Simulation summary

YBr3 (yttrium bromide) [C2/m] / LDA / theoretical E_gap: 3.34 eV
CaLaIn4 [Imm2] / r2SCAN+D3(BJ)-ATM / mean density of states in a window of roughly ±0.2 eV centred on EF: 0.507 states/eV per atom